First-principles data

Compound  Space group  Method  Volume [Å³/atom]
monoclinic CaBeSiO4  Cc, monoclinic  GGA-PBE  11.3
rhombohedral Co8Al  R-3, rhombohedral  r²SCAN  11.2